DFT results

According to rev-vdW-DF2, the band of the antisymmetric C-H stretch of CH3 bonded to N (the highest in wavenumber of 3 such; one mode per cell) at the reacting site before the step O-H* + (O)2Hf(NEtMe)2* → (O)3Hf(NEtMe)* + HNEtMe (earlier: Hf(NEtMe)4 binds at O-H and loses NEtMe as HNEtMe, then the grafted group loses NEtMe as HNEtMe to another O-H) on amorphous SiO2 with 4.1 OH per nm² (1.5 nm² cell) (remark: one small patch, and a learned potential made the glass) has a ⟨d⟩ of the stretching bonds of 1.099 Å.